Formula  Case  Theory  Remark  Core-level Ti 2p3/2 binding energy (from the Fermi level, calibrated to one measured line) [eV]  Core-level Ti 2p binding-energy shift (relative to the mean line inside the electrode without the defect) [eV]  Initial-state part of the Ti 2p shift (relative to the mean line inside the electrode without the defect) [eV]  Final-state (screening) part of the Ti 2p shift (relative to the mean line inside the electrode without the defect) [eV]
amorphous Al2O3 between TiN(001) electrodes with 5.2 more O per nm²  Ti atom (bonded to 2 O at 1.87 to 2.19 Å and 4 N at 2.05 to 2.21 Å; bonded to the added O; in the electrode's outer plane) at O on N's site (in the electrode's outer plane) in a stack  PBEsol ΔSCF on r2SCAN geometries  atoms' shifts narrowly missed their lab check; one small model of the interface; the stack has a lower, rebuilt form  456.28  0.79  0.70  0.09